Calculations on the yttrium–zirconium complex (YHf–ZrHf) in m-HfO2 (charge +1, spin 1, about C1 symmetry, nucleus: O with 2 Hf at 2.15 to 2.17 Å and 1 Y at 2.37 Å, with the most spin) with r2SCAN on HSE06 geometries (remark: in a test radical the isotropic part was over 25% off the all-electron value) yield a ¹⁷O A_iso of -40.7 MHz and an anisotropic part b of the ¹⁷O hyperfine interaction (A∥ = a_iso + 2b) of -51.9 MHz.

With DD-PBE0 on HSE06 geometries, we obtain for cadmium substituting for zirconium (CdZr) in baddeleyite (ZrO2) (charge -1, spin 1/2, about C1 symmetry, nucleus: O with 3 Zr at 2.08 to 2.17 Å and 1 O at 2.39 Å, 2.39 Å from the atom with the most spin) (remark: this charge is never the stable one) a ¹⁷O A_iso of -31.6 MHz, an anisotropic part b of the ¹⁷O hyperfine interaction (A∥ = a_iso + 2b) of -32.2 MHz, a ¹⁷O quadrupole coupling constant of -2.77 MHz and a net spin within the atom's Voronoi cell of 0.195 electrons.

With hybrid DFT (HSE06), we obtain for Ca on Al's site next to Hf on Al's site in α-Al2O3 (R-3c) (charge +2, spin 1, about C1 symmetry, nucleus: O with 3 Al at 1.87 to 1.94 Å, 1 O at 2.13 Å and 1 Ca at 2.14 Å, 5.83 Å from the atom with the most spin) a ¹⁷O A_iso of -34.3 MHz, an anisotropic part b of the ¹⁷O hyperfine interaction (A∥ = a_iso + 2b) of -36.7 MHz, a ¹⁷O quadrupole coupling constant of -6.96 MHz, an asymmetry parameter of the electric-field-gradient (EFG) tensor of 0.28, a net spin within the atom's Voronoi cell of 0.440 electrons and a local s-channel spin population (PAW-sphere projection) of 0.011 electrons.

With DD-PBE0 on HSE06 geometries, we obtain for Pt on Hf's site in HfZrO4 (Pc) (polar orthorhombic phase, Hf and Zr in alternate (001) planes, charge -3, spin 1/2, about C1 symmetry, nucleus: O with 2 Zr at 2.08 to 2.13 Å and 1 Hf at 2.14 Å, 2.71 Å from the atom with the most spin) (remark: this charge is never the stable one) a ¹⁷O A_iso of -9.03 MHz, an anisotropic part b of the ¹⁷O hyperfine interaction (A∥ = a_iso + 2b) of -1.28 MHz, a ¹⁷O quadrupole coupling constant of -1.37 MHz and a net spin within the atom's Voronoi cell of 0.012 electrons.